Simulation summary

r2SCAN meta-GGA gives ScIn3Zn2N2 (Amm2) an average bond length from In to its 2 closest atoms of 2.517 Å.